- ordered InGa₀.₅Al₀.₅Se₂S (No. 1): PET-OMat-S (machine-learned potential) mean atomic volume 23 Å3/atom
- ordered FeGe₀.₅Si₀.₅ (No. 187): PET-OMat-S (machine-learned potential) mean atomic volume 14 Å3/atom
- Cs₄Ag₃AuO₄ (No. 42): PBEsol mean atomic volume 26 Å3/atom
- ordered In₀.₅Ga₀.₅P₀.₅Sb₀.₅ (No. 26): PET-MAD-S 1.6+D3(BJ) (machine-learned potential) mean atomic volume 27 Å3/atom
- antiperovskite Sc₃InC (No. 221): PET-OMat-S (machine-learned potential) mean atomic volume 19 Å3/atom
- TiTaGe₂Si₂ (No. 5): r²SCAN mean atomic volume 15 Å3/atom
- Si₂CGe (No. 160): PET-OMAD-S (machine-learned potential) mean atomic volume 15 Å3/atom
- ordered Ta₀.₅Nb₀.₅C (No. 187): PET-OMat-S (machine-learned potential) mean atomic volume 12 Å3/atom